Calculated properties

## AuNi2 [C2/m], (100) surface plane, slab thickness = 19.6 Å
GGA-PBE results
calculated band gap: 0.00 eV

## CrGaS2Br2 [Pmm2], sheet, 2 layers
HSE06 results
largest spin moment on one atom: 3.081 μB